## wurtzite Al0.75Sc0.25N with 16.7% La on the cation sublattice, (0001) film at +2% biaxial strain, one quasi-random Al28Sc12La8N48 cell, uniform polarization reversal through the layered hexagonal structure
r2SCAN+rVV10 results
volume per cation at the transition state: 24.40 Å^3
axial ratio c/a at the transition state: 1.395
computed bandgap energy (at the transition state): 1.63 eV

## layered hexagonal (held flat) GaN with Zn on 8.33% of the cation sites and Zr on 8.33% of the cation sites, stress-free, one quasi-random Ga40Zn4Zr4N48 cell
r2SCAN+rVV10 results
volume per cation: 22.88 Å^3
axial ratio c/a: 1.412

## polar Pca2₁ phase of HfO2 with 6.25 cat.% C, stress-free, one quasi-random Hf30C2O64 cell
r2SCAN+rVV10 results
volume per cation: 33.14 Å^3
mean polar displacement of the anions from their fluorite sites: 0.262 Å

## Al,Ga-codoped t-ZrO2 (P42/nmc) with 6.25% Al and 6.25% Ga on the cation sublattice and 3.12% of O sites vacant for charge compensation, stress-free, one quasi-random Zr28Al2Ga2O62 cell
r2SCAN+rVV10 results
remark: the tetragonal cell is distorted, and is tetragonal only on average
volume per cation: 33.16 Å^3

## ZrO2, polar orthorhombic phase (Pca21), (111) film at -2% biaxial strain, uniform polarization reversal with oxygen crossing the cation planes, through Pbcm
r2SCAN+rVV10 results
volume per cation at the transition state: 32.53 Å^3
computed bandgap energy (at the transition state): 4.53 eV

## Zn-Ta co-doped wurtzite AlN with 4.17% Zn and 2.08% Ta on the cation sites, stress-free, one quasi-random Al45Zn2TaN48 cell, uniform polarization reversal through the layered hexagonal structure
r2SCAN+rVV10 results
volume per cation at the transition state: 19.85 Å^3
axial ratio c/a at the transition state: 1.300
computed bandgap energy (at the transition state): 2.46 eV

## Al,Ge-codoped polar orthorhombic (Pca2_1) HfO2 with Al on 12.5% and Ge on 6.25% of the cation sites and compensating vacancies on 3.12% of the O sites, stress-free, one quasi-random Hf26Al4Ge2O62 cell
r2SCAN+rVV10 results
remark: the polar phase is strongly distorted
volume per cation: 32.39 Å^3
mean polar displacement of the anions from their fluorite sites: 0.146 Å

## t-phase Hf0.5Zr0.5O2 (P42/nmc) with 3.12% Mg (cation-site basis) and 1.56% compensating O vacancies (O-site basis), clamped to the polar phase's (001) plane at -2% biaxial strain, in its own lowest orientation, one quasi-random Zr16Hf15MgO63 cell
r2SCAN+rVV10 results
volume per cation: 32.92 Å^3
(σ_xx + σ_yy)/2 with z along the plane normal, tensile positive: -3.3 GPa